Calculated properties

## Si2N2O (disilicon dinitride oxide), recoiling O atom, sinoite (c < b < a), bonded to 2 Si, 200-atom model, 0 K, kick ~3° from a bond line, into that neighbour, 3° from aiming at a bonded neighbour, 84° off c, trajectory line 0.1 Å from the Si atom 1.6 Å ahead
r2SCAN molecular dynamics results
remark: not checked against measurements
stored defect energy after relaxation (51.4 eV PKA): 21.15 eV

## BN, recoiling B atom, hexagonal BN structure, bonded to 3 N, 192-atom cell at 0 K, at r2SCAN+rVV10's lattice, kicked along [-0.54 -0.46 1 0.4], 43° from pointing at a bonded neighbour, on a line that passes 0.8 Å from the B atom 5.0 Å ahead, one trajectory after a recoil of 32.6 eV
HSE06 on r2SCAN geometries results
remark: not checked against measurements; run without spin, though a magnetic state lies lower
stored energy E_stored of the displacement damage after structural relaxation: 15.19 eV